Calculated properties

Formula & System & Theory & Distance between the Ir-Ir neighbours that the load stretches most (at 0% strain) [Å] & max. cavity radius r$_{max}$ (to nearest nucleus, ε = 0%) [Å] & max. cavity radius r$_{max}$ (to nearest nucleus, ε = 18%) [Å] & Largest lateral slip between neighbouring atoms (at 18% strain) [Å] \\
\hline
fcc Ir Σ5(210)[001] STGB (Th on a host site at the boundary) & 30-site bicrystal (narrowest width 3.9 Å, GBs 13 Å apart) with one Th per 0.17 nm² of GB, stretched normal to the GB plane at 0 K with the lateral cell vectors frozen, strain defined with respect to the clean GB cell's length & r2SCAN & 2.68 & 2.3 & 2.7 & 2.3 \\